Computed values

formula & space group & case & method & remark & result \\
\hline
the reaction Ti(N(CH3)2)3Cp(g) + 4 AlH3(N(CH3)3)(g) → Al3Ti(s) + AlCp(g) + 4 N(CH3)3(g) + 3 HN(CH3)2(g) + 9/2 H2(g) & - & - & RPBE//rev-vdW-DF2 & this method missed its lab check, putting depositions too far uphill & electronic reaction energy -0.41 eV; reaction free energy with each gas at 1 bar (200 °C) -5.08 eV; reaction free energy with each gas at 1 bar (300 °C) -6.04 eV; reaction free energy with each gas at 1 bar (400 °C) -7.00 eV \\
OH- and H-passivated Si(100)-2×1 (one of each per dimer, OH lining one side of the row and H the other) & - & F atom (bonded to Hf; one of 4 alike) of intact adsorbed HfF4, adsorbate coverage of 0.85 per nm² & HSE06 ΔSCF on r²SCAN+rVV10 geometries & not checked against measurements & core-level F 1s binding-energy shift (relative to F bonded to Hf in gaseous HfF4) -3.22 eV \\
MoO$_3$* on Mo(111) & - & - & rev-vdW-DF2 & - & zero-point energy change on adsorption 0.04 eV; net Bader charge on the adsorbate -1.41 e; work function change on adsorption (one adsorbate per 1.2 nm²) 0.42 eV; highest harmonic wavenumber of the adsorbate 654 cm-1 \\
gallium zinc oxide (amorphous, 2 Ga per 1 Zn) & - & Zn atom (neighbours O at 1.96, 1.98, 1.98, 2.02 and 2.36 Å; nearest metal Ga at 3.07 Å; 2.06 Å from the defect) at an O vacancy holding one H (charge 0; as H on metal; the missing O was bonded to 2 Ga and 1 Zn; nearest metals Ga at 1.6 Å, Ga at 1.8 Å, Zn at 2.1 Å, Ga at 3.2 Å and Ga at 3.3 Å) & LAK on r²SCAN geometries & not checked against measurements; a learned potential made the glass; the isotropic part lacks core polarization; this form is never the stable one in HSE06 & isotropic ⁶⁷Zn hyperfine coupling -5.3 MHz; principal ⁶⁷Zn hyperfine value (smallest in size) -4.9 MHz; principal ⁶⁷Zn hyperfine value (middle in size) -5.4 MHz; principal ⁶⁷Zn hyperfine value (largest in size) -5.6 MHz \\
osmium & P6$_3$/mmc & W substituting for Os at the I2 intrinsic stacking fault on (0001) & RPBE on r²SCAN geometries & not checked against measurements; the reference site may not be converged & segregation energy (on the site nearest the fault plane, negative if bound) -0.056 eV \\
gallium zinc oxide (amorphous, 1 Ga per 2 Zn) & - & Ga atom (bonded to 4 O at 1.81 to 1.92 Å) (the higher in coupling of 2 such), pristine, quenched model 1 & LAK on r²SCAN geometries & such values missed their lab check; a learned potential made the glass & quadrupole coupling C_Q of ⁷¹Ga -18.5 MHz \\
α-Al2O3 & R-3c & Cu on Al's site, charge +1, spin 1/2, about C1 symmetry, nucleus: O with 3 Al at 1.85 to 1.97 Å and 1 Cu at 1.94 Å, 1.94 Å from the atom with the most spin & HSE06 hybrid DFT & - & net p spin on the atom (in its PAW sphere) 0.135 electrons \\
Ru(0001) (clean surface) & - & MoO2Cl2 adsorbed on a full inhibitor layer of butanethiol (bound by BuSH → C4H9S* + ½ H2; 5.7 per nm²), less one molecule per cell,, A = 1.57 nm² per cell & transition-state theory on r²SCAN+rVV10 & not checked against measurements; it binds more strongly between the inhibitors; the adsorbed precursor is ionized, so this holds only at about one per cell; with estimated vibrations & Arrhenius activation energy of molecular desorption (400 °C) 0.84 eV; log10 of the prefactor of molecular desorption in s⁻¹ (400 °C) 16.4; log10 of the rate constant of molecular desorption in s⁻¹ (250 °C) 8.3; log10 of the rate constant of molecular desorption in s⁻¹ (400 °C) 10.1; log10 of the rate constant of molecular desorption in s⁻¹ (550 °C) 11.3 \\
amorphous InGaZnO$_4$ (a-InGaZnO$_4$) & - & O atom (bonded to 2 In, 1 Ga and 1 Zn; 2.88 Å from the defect) at interstitial H (charge -1; as H on metal; nearest metals Ga at 1.5 Å, Zn at 2.3 Å, Ga at 2.5 Å, Ga at 2.9 Å and Zn at 3.0 Å) & LAK on r²SCAN geometries & such values missed their lab check; a learned potential made the glass; the structure isn't a minimum in HSE06; usually not the lowest form at this charge & quadrupole coupling C_Q of ¹⁷O 2.74 MHz \\
amorphous indium gallium zinc oxide with an atomic ratio of In:Ga:Zn = 1:2:1 & - & 18 In atoms, pristine, quenched model 3 & HSE06 on r²SCAN geometries & such values missed their lab check, which had only other elements; a learned potential made the glass & mean size of the quadrupole coupling C_Q of ¹¹⁵In (over all) 232 MHz; mean size of the quadrupole coupling C_Q of ¹¹⁵In (over the 7 bonded to 5 O) 230 MHz; mean size of the quadrupole coupling C_Q of ¹¹⁵In (over the 11 bonded to 6 O) 234 MHz \\
bare Au(111) & - & ordered monolayer of the thiol C18H38S (R-SH → RS* + ½ H2, R = octadecyl) & rev-vdW-DF2 & this kind of calculation missed its lab check; without the metal adatoms that real thiolates bind; without the herringbone reconstruction & packing density with the lowest energy per molecule (out of 3.92, 4.58 and 5.49) 3.92 molecules/nm² \\
a single Rh adatom on Rh(111) under 1.5% of biaxial compression & - & - & transition-state theory on r²SCAN+rVV10 with PBEsol's prefactor & not checked against measurements; the slab's magnetism may be an artefact; only a scale, as the barrier is under 3 kT & rate per path of hopping in the easiest direction (250 °C) 1.6e+11 s⁻¹; rate per path of hopping in the easiest direction (400 °C) 2.8e+11 s⁻¹ \\
Si$_{0.5}$Ge$_{0.5}$ (001) 2x1, clean, fully strained to Si, in-plane strain −2.0% & - & reaction SiH3CH3(g) → SiH2CH3* + H* (dissociative adsorption; SiH2CH3 goes to the Si atom and H to the Ge atom) at the two atoms of one dimer (bare Si and bare Ge), A = 2.36 nm² per surface cell & RPBE//r²SCAN+rVV10 & not checked against measurements; one random arrangement of the alloy & adsorption energy before reaction (negative if bound) 0.17 eV; reaction energy (from the separated reactants to the product) -1.19 eV \\
single gas-phase pair of neutral Be and Cd atoms & - & lowest state found, referenced to the free atoms & scalar-relativistic r²SCAN & not checked against measurements & interaction energy (2.6 Å apart) -0.127 eV \\
gas-phase dissociative ionization e⁻ + Rh(hfac)(C2H4) → Rh(hfac)⁺ + C2H4 + 2 e⁻ & - & hfac: hexafluoroacetylacetonato & r²SCAN-D4//ωB97X-D3(BJ) & not checked against measurements & thermochemical threshold energy at 0 K 9.93 eV \\
o-Hf$_{0.5}$Zr$_{0.5}$O$_2$ (Pca2₁, polar) & - & (001) film with ε$_{xx}$ = ε$_{yy}$ = +1% in the film plane, one quasirandom Hf$_{16}$Zr$_{16}$O$_{64}$ supercell, monodomain, index 1 for the long axis, index 3 for the polarization direction relative to fluorite & r2SCAN meta-GGA & not checked against measurements & elastic constant C11 312 GPa; elastic constant C22 391 GPa; elastic constant C33 378 GPa; elastic constant C23 120 GPa; elastic constant C13 86 GPa; elastic constant C12 108 GPa \\